DFT results

[TASK] hexagonal WC (P-6m2) (remark: not checked against measurements): product ρλ of resistivity and mean free path (constant mean free path, along a) = 28.2 ×10⁻¹⁶ Ω m², product ρλ of resistivity and mean free path (constant mean free path, along c) = 32.6 ×10⁻¹⁶ Ω m², product ρλ of resistivity and mean free path (constant mean free path, averaged over directions) = 29.5 ×10⁻¹⁶ Ω m²